Co [P6_3/mmc], sheared along [0001] on (11-20), cell otherwise free to relax | DFT (PBEsol) | net magnetic moment of the 2-atom cell under a shear strain of 0%: 3.14 μ_B | net magnetic moment of the 2-atom cell under a shear strain of 1.4%: 3.14 μ_B | net magnetic moment of the 2-atom cell under a shear strain of 3.5%: 3.14 μ_B | net magnetic moment of the 2-atom cell under a shear strain of 7%: 3.15 μ_B | net magnetic moment of the 2-atom cell under a shear strain of 10.5%: 3.16 μ_B